First-principles data

* tetragonal ErFe2B2 [I4/mmm, #139]: PBEsol+DMFT largest long-lived d-shell local moment in the paramagnetic state 0.436 μ_B, largest instantaneous d-shell magnetic moment 1.747 μ_B, mass enhancement m*/m 1.543
* HfPdSi [Pnma]: DFT (r2SCAN) formation energy per atom -0.99 eV/atom
* PtZn3 [C2/m], neutral Zn vacancy (site 2 of 3), 32-atom cell: DFT (r2SCAN) average DOS within approximately ±0.4 eV of the Fermi level 0.293 states/eV per atom
* tetragonal LaRu2Si2N(100) surface [I4/mmm, #139], 10.2 Å thin film: SCAN+rVV10 (remark: doubtful: it includes the strain energy of another functional's geometry) specific surface energy 2.28 J/m²
* Ta4Nb2C3 [P3m1], N substituting for C (site 1 of 3), 1 in 12: DFT (r2SCAN) substitutional energy -0.78 eV
* monoclinic Zr4ZnIn(110) surface [C2/m, #12], 3.6 Å thin film: DFT-PBEsol specific surface energy 1.74 J/m²
* tetragonal Fe5Co3Pd2(101) surface [P4/mmm, #123], 10.8 Å thin film: PET-OMat-S (machine-learned potential) specific surface energy 2.23 J/m²
* hexagonal Sc6CuTe2 [P-62m, #189], Cu_{Te}^{0} center, periodic cell with 27 atoms: r²SCAN-L average DOS within approximately ±0.4 eV of the Fermi level 1.233 states/eV per atom
* ScHf2N3 [P-3m1], (10-10) surface, 13.7 Å film: DFT-PBEsol average DOS within approximately ±0.2 eV of the Fermi level 0.298 states/eV per atom
* orthorhombic ordered Ge2.5Si4.5C [Pmm2, #25]: DFT (r2SCAN) a-axis lattice constant 3.719 Å, cell length b 14.93 Å, cell length c 5.258 Å
* cubic IrCuAl2 [Fm-3m, #225], v_{Al}^{0} center, periodic cell with 32 atoms: DFT (r2SCAN) average DOS within approximately ±0.4 eV of the Fermi level 0.344 states/eV per atom
* L12 TiAl3, Mg_{Ti} center, site fraction 1/8: DFT (r2SCAN) average DOS within approximately ±0.4 eV of the Fermi level 0.496 states/eV per atom
* orthorhombic Mo3Ag(010) surface [Cmmm, #65], 4.3 Å thin film: hybrid DFT (HSE06) computed energy band gap 0.00 eV
* monoclinic Sc6Ru5Sn [C2/m, #12], La_{Sc} center (9-fold site), site fraction 1/12: MS1 average DOS within approximately ±0.4 eV of the Fermi level 0.428 states/eV per atom
* triclinic Co3AlSi5 [P-1, #2], v_{Al}^{0} center, periodic cell with 36 atoms: DFT (r2SCAN) average DOS within approximately ±0.4 eV of the Fermi level 0.483 states/eV per atom
* tetragonal YCuIn5 [P4/mmm, #123], In_{Cu}^{0} center, 28-atom supercell, referenced to the pure elements: hybrid DFT (HSE06) (remark: doubtful: it includes the strain energy of another functional's geometry) energy of formation 1.19 eV
* Y2SnC [R-3m], (11-20) surface, 5.4 Å film: hybrid DFT (HSE06) average DOS within approximately ±0.2 eV of the Fermi level 0.217 states/eV per atom
* rhombohedral HgBiAs(11-20) surface [R3m, #160], 10.0 Å thin film: hybrid DFT (HSE06) computed minimum direct band gap 0.873 eV
* cubic V2MoIr [Fm-3m, #225], W_{V} center, site fraction 1/16: hybrid DFT (HSE06) average DOS within approximately ±0.4 eV of the Fermi level 0.774 states/eV per atom
* cubic Mn2CoGa [F-43m, #216], vanadium atom occupying a Co lattice site, site fraction 1/8: r²SCAN+rVV10 (remark: doubtful) net spin magnetization integrated over the cell 60.03 μ_B, largest on-site spin moment 3.688 μ_B
* tetragonal V2FeNiSn2 [I-42d, #122], Va_{Sn}^{0} center, 24-atom supercell, referenced to the pure elements: DFT (LDA) (remark: doubtful: it includes the strain energy of another functional's geometry) energy of formation 5.03 eV
* rhombohedral AlBiS2(11-20) surface [R-3m, #166], 7.0 Å thin film: DFT (r2SCAN) mean NN distance 2.412 Å, vertical distance between the film's topmost and bottommost nuclei 6.206 Å, minimum nearest-neighbour distance 2.259 Å
* hexagonal PbS(11-20) surface [P6_3/mmc, #194], 4.1 Å thin film: DFT-PBEsol CBM depth below vacuum 3.40 eV [lab value: PbS (Fm-3m): electron affinity = 4.6 eV (300 K)]
* monoclinic Cd3In2GeO8 [Cm, #8], v_{O}^{0} center (site 7 of 8), 28-atom supercell, referenced to the pure elements: MACE-MPA-0 (machine-learned potential) energy of formation 3.13 eV